Computed values

crystal	space group	method	remark	total magnetic moment per atom [μB/atom]	measured
LuCoGa	#62	r2SCAN+rVV10	-	0.00	-
AgIn2AsTe2	#119	HSE06 hybrid DFT	-	0.00	-
Ca7Cu16ZnS16	#5	r2SCANh	-	0.00	-
Ga3(BN4O12)(NO2)4(NO3)12	#82	HSE06+D3	-	0.00	-
Dy3SnSe2	#164	r2SCAN+rVV10	4f moments left out	0.00	-
Pt15AgSi8	#119	r2SCAN meta-GGA	-	0.00	-
MnPd	P4/mmm	OFR2	-	0.00	-
CrPt2	#123	r2SCAN meta-GGA	-	0.00	-
Rb2Cd3SnP4	P-3m1	HSE06+D3	-	0.00	-
NaZr63	Im-3m	MS2	-	0.00	-
LaGaSn	#156	r2SCAN+rVV10	-	0.00	-
YPaTc2	#225	r2SCAN meta-GGA	-	0.00	-
Ba2CoF6	#139	r2SCAN+U	-	0.00	-
LaSiO3F	#190	r2SCAN meta-GGA	-	0.00	-
Nb3B4	#71	GGA-PBEsol	-	0.00	-
CrFe2B4	Immm	r2SCAN meta-GGA	-	0.00	-
cubic cobaltous oxide	#225	r2SCANh	-	0.00	-
Ca12Ti11Si(BO3)24	#2	r2SCAN meta-GGA	-	0.00	-
PbZrO4	P21	r2SCAN meta-GGA	-	0.00	-
Hg3(BO3)(PO4)	#33	r2SCAN meta-GGA	-	0.00	-
rocksalt sodium fluoride	#225	r2SCAN+rVV10	-	0.00	-
Y3C	#71	vdW-DF3-opt2	-	0.00	-
Th6Mn23-type Y6Fe23	Fm-3m	r2SCAN meta-GGA	-	1.88	saturation moment per atom = 1.3 μB
Ta2BS	#194	r2SCAN meta-GGA	-	0.00	-
CrUSe4	P2/m	r2SCAN+rVV10	the magnetic order is undecided	0.00	-
GaTi6N3	#11	r2SCAN meta-GGA	-	0.00	-
SiSe2	P-3m1	rev-vdW-DF2	-	0.00	-
KGdMo2O8	P-1	r2SCAN+U	the magnetic order is undecided	0.00	-
ErAlF6	#225	r2SCAN+rVV10	4f moments left out	0.00	-
CuGa5Se8	#5	r2SCAN+rVV10	-	0.00	-
Sn7WO16	#71	GGA-PBEsol	the magnetic order is undecided	0.03	-
Pd3TlH	#221	r2SCAN meta-GGA	-	0.00	-